DFT results

| crystal | space group | case | functional | average surface energy of the two slab faces [J/m2] | half the trace of the mean surface stress tensor (tensile positive) [N/m] |
|---|---|---|---|---|---|
| C15 Ni2Y (311) surface | - | outermost layer Ni, subsurface Y and, on the other side, outermost layer Y, subsurface 3 Ni | r²SCAN | 1.65 | 2.4 |
| Ga3Ba12O4 (100) surface | Im-3 | outermost layer 2 Ba, subsurface 2 Ba and 4 O and, on the other side, outermost layer Ba4Ga3, subsurface 2 Ba | r2SCAN+rVV10 | 0.55 | 0.7 |
| Mn3CoAl4 | P4/mmm | (001) surface, ending in Al over Mn, Al and Co and, on the other side, ending in Mn over Al, Mn and Al | r²SCAN | 1.94 | 0.3 |
| LuAuSi | P-6m2 | (0001) surface, ending in Lu over Au and, on the other side, ending in Au over Si | r²SCAN | 1.42 | -0.4 |